Computed values

| crystal | case | functional | remark | TS energy (relative to the isolated molecule and bare glass) [eV] | activation energy relative to the molecule's lowest-energy state next to the bond [eV] |
|---|---|---|---|---|---|
| borophosphosilicate glass with a 3:2:14 molar ratio of boron to phosphorus to silicon (model composition Si28B6P4O75) | reaction B-O + HBr → B-Br + H-O of one molecule with one B-O bond, at a single typical bond 1.35 Å long, where the attacked boron has 3 B–O bonds and the leaving oxygen has 1 O–B and 1 O–Si bonds 142° apart | PBE0-D3(BJ) on r2SCAN+rVV10 geometries | barely checked against measurements; the glass is a bond-switching model; probably about 0.2 eV too low, to judge by coupled cluster on molecules; the highest of 2 saddles | 1.63 | 1.69 |